gas-phase dissociative ionization e⁻ + IrH(chd) → Ir(chd)⁺ + H + 2 e⁻, chd: 1,3-cyclohexadiene
functional: PBE0-D3(BJ)//ωB97X-D3(BJ)
remark: not checked against measurements
reaction threshold energy from thermochemistry at 0 K: 9.72 eV

gas-phase dissociative ionization e⁻ + W(O)Me → WMe⁺ + O + 2 e⁻
functional: r2SCAN-D4//ωB97X-D3(BJ)
remark: not checked against measurements
reaction threshold energy from thermochemistry at 0 K: 14.78 eV

the gas-phase ion-pair formation e⁻ + ZnMe2(PH3) → ZnMe(PH3)⁺ + CH3⁻ + e⁻
functional: ωB97M-V//ωB97X-D3(BJ)
remark: not checked against measurements
reaction threshold energy from thermochemistry at 0 K: 8.42 eV

gas-phase dissociative electron attachment e⁻ + ZnHEt → ZnEt⁻ + H
functional: PBE0-D3(BJ)//ωB97X-D3(BJ)
remark: not checked against measurements
reaction threshold energy from thermochemistry at 0 K: 2.45 eV

the gas-phase dissociative ionization e⁻ + GaCl(OEt) → Ga(OEt) + Cl⁺ + 2 e⁻
functional: CCSD(T)//ωB97X-D3(BJ)
remark: not checked against measurements
reaction threshold energy from thermochemistry at 0 K: 14.99 eV

dissociative electron capture by gaseous GaH2(OH2) to give GaH(OH2) + H⁻
functional: B2GP-PLYP-D3(BJ)//ωB97X-D3(BJ)
remark: not checked against measurements
reaction threshold energy from thermochemistry at 0 K: 1.24 eV

gas-phase dissociative ionization e⁻ + SnCl(OEt) → SnCl⁺ + OEt + 2 e⁻
functional: B2GP-PLYP-D3(BJ)//ωB97X-D3(BJ)
remark: not checked against measurements; a structure keeps a stray imaginary mode
reaction threshold energy from thermochemistry at 0 K: 10.65 eV

I⁻ formation from gaseous SiHI by electron-induced ion-pair dissociation, leaving SiH⁺
functional: B2GP-PLYP-D3(BJ)//ωB97X-D3(BJ)
remark: not checked against measurements
reaction threshold energy from thermochemistry at 0 K: 7.93 eV

H⁻ formation from gaseous C4H2 by electron-induced ion-pair dissociation, leaving CHCCC⁺, parent molecule: butadiyne
functional: r2SCAN-D4//ωB97X-D3(BJ)
remark: not checked against measurements
reaction threshold energy from thermochemistry at 0 K: 14.61 eV

gas-phase dissociative electron attachment e⁻ + MoCpMe(CO)3 → MoCp(CO)3⁻ + CH3
functional: B2GP-PLYP-D3(BJ)//ωB97X-D3(BJ)
remark: not checked against measurements
reaction threshold energy from thermochemistry at 0 K: -0.75 eV

Cl⁺ fragment ion production via e⁻ + MoF5Cl → MoF5 + Cl⁺ + 2e⁻ in the gas phase
functional: PBE0-D3(BJ)//ωB97X-D3(BJ)
remark: not checked against measurements
reaction threshold energy from thermochemistry at 0 K: 15.00 eV

I⁺ fragment ion production via e⁻ + SiHFClI → SiHFCl + I⁺ + 2e⁻ in the gas phase
functional: ωB97M-V//ωB97X-D3(BJ)
remark: not checked against measurements
reaction threshold energy from thermochemistry at 0 K: 13.56 eV

O⁺ fragment ion production via e⁻ + MoO2(NH2)2 → MoO(NH2)2 + O⁺ + 2e⁻ in the gas phase
functional: CCSD(T)//ωB97X-D3(BJ)
remark: not checked against measurements; a large triples correction; a ground state's spin is unsure
reaction threshold energy from thermochemistry at 0 K: 20.22 eV

the gas-phase dissociative electron attachment e⁻ + CHF2CF2CH2F → CHF2CF2CHF⁻ (as loosely held pieces) + H, parent molecule: 1,1,2,2,3-pentafluoropropane
functional: ωB97M-V//ωB97X-D3(BJ)
remark: not checked against measurements
reaction threshold energy from thermochemistry at 0 K: 1.74 eV

F⁻ formation from gaseous GaHFCl by electron-induced ion-pair dissociation, leaving GaHCl⁺
functional: ωB97M-V//ωB97X-D3(BJ)
remark: not checked against measurements
reaction threshold energy from thermochemistry at 0 K: 9.58 eV

gas-phase dissociative electron attachment e⁻ + MgCl(NHMe) → MgCl + NHMe⁻
functional: CCSD(T)//ωB97X-D3(BJ)
remark: not checked against measurements
reaction threshold energy from thermochemistry at 0 K: 2.77 eV

H⁻ formation from gaseous V(O)H2 by electron-induced ion-pair dissociation, leaving V(O)H⁺
functional: ωB97M-V//ωB97X-D3(BJ)
remark: not checked against measurements
reaction threshold energy from thermochemistry at 0 K: 9.84 eV

dissociative electron attachment to gas-phase CH2(SiCl3)2 producing SiCl3CH2⁻ and SiCl3, parent molecule: bis(trichlorosilyl)methane
functional: PBE0-D3(BJ)//ωB97X-D3(BJ)
remark: not checked against measurements
reaction threshold energy from thermochemistry at 0 K: 1.75 eV

dissociative ionization of gaseous Fe(OH) to Fe + OH⁺ + 2 e⁻ by electron impact
functional: r2SCAN-D4//ωB97X-D3(BJ)
remark: not checked against measurements; a ground state's spin is unsure
reaction threshold energy from thermochemistry at 0 K: 16.74 eV

Br⁺ fragment ion production via e⁻ + HOBr → OH + Br⁺ + 2e⁻ in the gas phase
functional: B2GP-PLYP-D3(BJ)//ωB97X-D3(BJ)
remark: not checked against measurements
reaction threshold energy from thermochemistry at 0 K: 13.64 eV

gas-phase dissociative ionization e⁻ + HNiPr2 → NHiPr + iPr⁺ + 2 e⁻, parent molecule: diisopropylamine
functional: r2SCAN-D4//ωB97X-D3(BJ)
reaction threshold energy from thermochemistry at 0 K: 10.42 eV

dissociative electron capture by gaseous SbHBr to give SbBr + H⁻
functional: r2SCAN-D4//ωB97X-D3(BJ)
remark: not checked against measurements
reaction threshold energy from thermochemistry at 0 K: 1.79 eV

Cl⁺ fragment ion production via e⁻ + SiCl3(NSi2H6) → SiCl2(NSi2H6) + Cl⁺ + 2e⁻ in the gas phase
functional: PBE0-D3(BJ)//ωB97X-D3(BJ)
remark: not checked against measurements
reaction threshold energy from thermochemistry at 0 K: 17.65 eV

S⁺ fragment ion production via e⁻ + MoSF3 → MoF3 + S⁺ + 2e⁻ in the gas phase
functional: PBE0-D3(BJ)//ωB97X-D3(BJ)
remark: not checked against measurements
reaction threshold energy from thermochemistry at 0 K: 14.18 eV

gas-phase dissociative electron attachment e⁻ + ZrCl3(OtBu) → ZrCl3 + OtBu⁻
functional: PBE0-D3(BJ)//ωB97X-D3(BJ)
remark: not checked against measurements
reaction threshold energy from thermochemistry at 0 K: 3.36 eV

gas-phase dissociative ionization e⁻ + ZrCp(NMe2)3 → Zr(NMe2)3 + Cp⁺ + 2 e⁻
functional: r2SCAN-D4//ωB97X-D3(BJ)
remark: not checked against measurements
reaction threshold energy from thermochemistry at 0 K: 12.07 eV

gas-phase dissociative electron attachment e⁻ + SiI(NMe2)3 → SiI(NMe2)2 + NMe2⁻
functional: r2SCAN-D4//ωB97X-D3(BJ)
remark: not checked against measurements
reaction threshold energy from thermochemistry at 0 K: 3.29 eV

gas-phase dissociative electron attachment e⁻ + SbHMe2 → SbHMe + CH3⁻
functional: B2GP-PLYP-D3(BJ)//ωB97X-D3(BJ)
remark: not checked against measurements
reaction threshold energy from thermochemistry at 0 K: 2.44 eV

gas-phase dissociative electron attachment e⁻ + InMe(CF3) → In(CF3) + CH3⁻
functional: B2GP-PLYP-D3(BJ)//ωB97X-D3(BJ)
remark: not checked against measurements
reaction threshold energy from thermochemistry at 0 K: 0.89 eV

dissociative electron capture by gaseous GeFCl3 to give GeFCl2 + Cl⁻
functional: B2GP-PLYP-D3(BJ)//ωB97X-D3(BJ)
remark: not checked against measurements
reaction threshold energy from thermochemistry at 0 K: 0.33 eV

the gas-phase dissociative electron attachment e⁻ + SiBr(OMe)3 → Si(OMe)3⁻ + Br
functional: r2SCAN-D4//ωB97X-D3(BJ)
remark: not checked against measurements
reaction threshold energy from thermochemistry at 0 K: 3.10 eV

dissociative electron capture by gaseous SnF2I to give SnF2 + I⁻
functional: CCSD(T)//ωB97X-D3(BJ)
remark: not checked against measurements
reaction threshold energy from thermochemistry at 0 K: -2.50 eV